Calculated properties

When KHgTlTe (space group F-43m, No. 216) is calculated with PET-MAD-S 1.6 (machine-learned potential) (remark: without LO-TO splitting), the highest-frequency Γ mode without LO–TO splitting is 110 1/cm.
When SrMgPdSi₂ (space group I-4m2, No. 119) is calculated with SevenNet-0 (machine-learned potential) (remark: without LO-TO splitting), the highest-frequency Γ mode without LO–TO splitting is 339 1/cm.